Calculated properties

PET-MAD-S 1.6 (machine-learned potential) gives Hf₃TaRh₂ (P4/mmm) a shear modulus (Hill average) of 41.46 GPa, a Young's modulus (Hill average) of 113.6 GPa, an elastic constant C11 of 183.9 GPa, an elastic constant C12 of 157.7 GPa, an elastic constant C13 of 112.3 GPa and an elastic constant C33 of 183.4 GPa.